reactant complex of the gas-phase protolysis Cu(iPr-amd) + H2O2 → Cu(OOH) + HiPr-amd, singlet; HiPr-amd: N,N'-diisopropylacetamidine, iPr-amd: N,N'-diisopropylacetamidinate | ωB97X-D3(BJ) | hydrogen–nitrogen distance for the bond that the reaction forms: 1.60 Å | H-N Mayer bond order (bond formed by the reaction): 0.22